DFT results

AlInN2 in Cm, ε_[010] = +1.2%, uniaxial / r2SCAN meta-GGA / distance from Al to its farthest first-shell neighbor 2.000 Å / average transverse strain -0.325 %
AlSc5N6 in C2/m, +1% (001) biaxial strain / DFT (PBE) / distance from Al to its farthest first-shell neighbor 2.196 Å / strain component in the direction normal to (001) -0.419 %
AlScSi2O7 in C2, +1.5% (100) biaxial strain / DFT (PBE) / distance from Al to its farthest first-shell neighbor 2.030 Å / strain component in the direction normal to (100) -1.247 %
Al2GaInAs3Sb in P21, 1.5 GPa / DFT (PBEsol) / distance from Al to its farthest first-shell neighbor 2.613 Å / ΔV/V -2.169 %
beta-Al2Ca3N4, ε_[001] = -2%, uniaxial / DFT (PBE) / distance from Al to its farthest first-shell neighbor 1.986 Å / average transverse strain 0.516 %
Sc2GaAl3N6 in Cm, +2% biaxial strain in the (100) plane / DFT (PBE) / distance from Al to its farthest first-shell neighbor 2.210 Å / strain component in the direction normal to (100) -0.715 %
Al3Zr3Y2 in Amm2 / DFT (PBE) / distance from Al to its farthest first-shell neighbor 3.373 Å
Al2GaInO6 in Cm, +3% (100) biaxial strain / DFT (PBEsol) / distance from Al to its farthest first-shell neighbor 1.826 Å / strain component in the direction normal to (100) -3.590 %
Ag6AlSb in Pmm2, +1% uniaxial strain along [010] / DFT (PBE) / distance from Al to its farthest first-shell neighbor 3.050 Å / average transverse strain -0.427 %
yttrium monoaluminate in Imma, ε_[100] = -0.75%, uniaxial / r2SCAN meta-GGA / distance from Al to its farthest first-shell neighbor 1.912 Å / average transverse strain 0.155 %
Al2Ga2SbAs3 in Fmm2, 4 GPa / DFT (PBEsol) / distance from Al to its farthest first-shell neighbor 2.584 Å / ΔV/V -5.264 %
Al4NiCoRu2 in Cmmm, -3% (001) biaxial strain / r2SCAN meta-GGA / distance from Al to its farthest first-shell neighbor 3.028 Å / strain component in the direction normal to (001) 2.820 %